DFT results

1. FeCuBr₂I₂ in P1, +2% biaxial strain parallel to (010): DFT-HSE06 hole mass (harmonic mean over directions) 2.471 m_e, largest spin moment on one atom 3.933 μB, energy relative to the unstrained cell 1.255 meV/atom, mean in-plane stress, positive in tension 0.258 GPa
2. KNaBa2Br6 in R3: DFT-r2SCAN (remark: doubtful) hole mass (harmonic mean over directions) 1.638 m_e
3. LiSc2BiO6 in R3, -2.25% biaxial strain in the (0001) plane: BEEF-vdW hole mass (harmonic mean over directions) 1.878 m_e, energy relative to the unstrained cell 10.51 meV/atom, mean in-plane stress, positive in tension -5.879 GPa
4. cadmium mercury zinc sulfide CdHgZn₂S₄ in I4̄2m: DFT-r2SCAN hole mass (harmonic mean over directions) 0.325 m_e
5. tantalum pentoxide in Pbam: mBJ (remark: doubtful) hole mass (harmonic mean over directions) 5.284 m_e
6. B3P2As in P3m1: LDA (VWN) hole mass (harmonic mean over directions) 0.268 m_e
7. strontium lead telluride SrPb₂Te₃ in Immm: DFT-PBEsol hole mass (harmonic mean over directions) 0.171 m_e, shear modulus (Hill average) 22.44 GPa, Young's modulus (Hill average) 57.03 GPa, Poisson's ratio (Hill average) 0.271, longitudinal speed of sound in a polycrystal 3.171 km/s
8. C₆H₆N₂O₄S in Cc, [001], [010] shear strain component = +1.5%: HSE06+D3 (remark: doubtful) hole mass (harmonic mean over directions) 2.837 m_e
9. wolframite-type gallium tantalate, +2% biaxial strain parallel to (010): DFT-PBEsol (remark: doubtful) hole mass (harmonic mean over directions) 2.702 m_e
10. C₆H₈Cl₄Hg₂N₂ in P1̄: rVV10 hole mass (harmonic mean over directions) 1.341 m_e, shear modulus (Hill average) 5.70 GPa, Young's modulus (Hill average) 15.19 GPa, Poisson's ratio (Hill average) 0.331
11. Li₂CdSiTe₄ in I4̄2m: DFT-PBEsol (remark: doubtful) hole mass (harmonic mean over directions) 0.933 m_e
12. ZnSnS3 in R-3: BEEF-vdW hole mass (harmonic mean over directions) 0.557 m_e
13. CsRbO2 in C2/c, on the lattice of CsKO2: DFT (LDA) hole mass (harmonic mean over directions) 3.772 m_e
14. Al4InGaP4As2 in Cm, +3% uniaxial strain along [001]: DFT-r2SCAN hole mass (harmonic mean over directions) 0.273 m_e, energy relative to the unstrained cell 7.433 meV/atom, uniaxial stress, positive in tension 3.653 GPa
15. Pb₂Cd₅S₆Se in R3m: DFT-r2SCAN hole mass (harmonic mean over directions) 1.564 m_e
16. C₂H₈N₄O₃ in P2₁/c, at a pressure of 0.5 GPa: vdW-DF-C09 (remark: doubtful) hole mass (harmonic mean over directions) 4.073 m_e
17. C₂H₁₂N₁₂O₄ in C2/c, at a pressure of 3 GPa: DFT (LDA) (remark: doubtful) hole mass (harmonic mean over directions) 7.869 m_e
18. cesium calcium zinc sulfide Cs₂CaZn₂S₄ in C2/m, under uniaxial strain of -1% in the [010] direction: DFT-HSE06 (remark: doubtful) hole mass (harmonic mean over directions) 0.827 m_e
19. nitrogen in P6₃/mmc, -2% biaxial strain parallel to (0001): TASK (remark: doubtful) hole mass (harmonic mean over directions) 3.794 m_e
20. cubic boron arsenide in F4̄3m: GFN1-xTB (tight binding) hole mass (harmonic mean over directions) 0.201 m_e
21. gallium aluminum selenide GaAlSe₃ in Cmc2₁: GLLB-SC hole mass (harmonic mean over directions) 0.745 m_e
22. magnesium lead sulfide MgPb₃S₄ in C2/m, -1% biaxial strain parallel to (001): rSCAN hole mass (harmonic mean over directions) 0.240 m_e
23. YGaCO in R-3m: DFT-PBEsol hole mass (harmonic mean over directions) 0.291 m_e, shear modulus (Hill average) 98.48 GPa, Young's modulus (Hill average) 244.2 GPa, elastic constant C11 310.5 GPa, elastic constant C12 76.87 GPa
24. Cs2ScAlC4O12 in P-1: rMS-RPBEl (remark: doubtful) hole mass (harmonic mean over directions) 4.535 m_e
25. C₄H₂₀Cl₆Ir₂O₆ in P1̄, +3% strain along [100], no Poisson relaxation: r²SCAN+D3(BJ) (remark: doubtful) hole mass (harmonic mean over directions) 8.378 m_e
26. SnCd₄SiO₈ in P2/m: mBJ (remark: doubtful) hole mass (harmonic mean over directions) 5.518 m_e
27. FeGaAl in I4mm: r²SCAN+rVV10 (remark: doubtful: the gap is so narrow that the bands may be inverted) hole mass (harmonic mean over directions) 0.237 m_e
28. C₆HBr₂N₃O₆ in C2, at a pressure of 1.5 GPa: PBEsol+D3(BJ) (remark: doubtful) hole mass (harmonic mean over directions) 2.615 m_e
29. Sr₂AsI in R3̄m: rev-vdW-DF2 hole mass (harmonic mean over directions) 0.579 m_e, shear modulus (Hill average) 18.57 GPa, Young's modulus (Hill average) 45.93 GPa, elastic constant C11 58.64 GPa, elastic constant C12 16.10 GPa
30. cesium gold hydride Cs₂AuH₅ in I4mm, -1% biaxial strain parallel to (001): DFT-r2SCAN hole mass (harmonic mean over directions) 1.436 m_e, energy relative to the unstrained cell 0.246 meV/atom, mean in-plane stress, positive in tension -0.171 GPa
31. Sr₂Ge₃O₈ in C2/m: DFT-PBEsol (remark: doubtful) hole mass (harmonic mean over directions) 2.763 m_e
32. Cd₃Be₃SeTe₅ in P3m1, with the lattice vectors of Be₃Zn₃SeTe₅: SCAN+rVV10 hole mass (harmonic mean over directions) 0.389 m_e